Computed values

crystal; symmetry; method; magnetic moment per atom [Bohr magnetons per atom]
Ni4V6O15; C2/c; r2SCAN; 0.00
Nb4CrSi3; I4/mcm; r2SCAN; 0.00